First-principles data

DFT-LDA predicts that PtMgSr3O6 [R-3c] (under uniaxial strain of -1.6% in the [1-100] direction) has a strain energy per atom of 2.005 meV/atom and a uniaxial stress σ (positive in tension) of -2.969 GPa. PET-OMat-S (machine-learned potential) gives Ti2S3O [Amm2] (+1.6% uniaxial strain along [010], other dimensions held) a strain energy per atom of 2.764 meV/atom and a uniaxial stress σ (positive in tension) of 3.137 GPa. MACE-MPA-0 (machine-learned potential) predicts that C15 ZrFe2 [Fd-3m] (-2.25% uniaxial strain along [110], other dimensions held) has a strain energy per atom of 6.046 meV/atom and a uniaxial stress σ (positive in tension) of -5.893 GPa. PBE+D3 gives Cd3MgTe4 [P3m1] (uniaxial strain ∥ [11-20]: +3%, transverse dimensions constant) a strain energy per atom of 5.886 meV/atom and a uniaxial stress σ (positive in tension) of 1.626 GPa. r2SCAN meta-GGA gives rock-salt SnTe [Fm-3m] (+1.6% uniaxial strain along [110]) a strain energy per atom of 1.374 meV/atom and a uniaxial stress σ (positive in tension) of 0.739 GPa. GFN1-xTB (tight binding) predicts that SnSi6Ge7 [R3m] (-1% uniaxial strain along [0001]) has a strain energy per atom of 0.835 meV/atom and a uniaxial stress σ (positive in tension) of -1.145 GPa. DFT (PBEsol) gives trigonal tellurium [P3121] (under uniaxial strain of -1.2% in the [1-100] direction) a strain energy per atom of 0.619 meV/atom and a uniaxial stress σ (positive in tension) of -0.398 GPa. DFT (PBEsol) gives A-type lutetium oxide ((0001)-plane biaxial strain: -0.75%) a strain energy per atom of 1.505 meV/atom and a mean in-plane stress σ∥ (positive = tensile) of -2.349 GPa.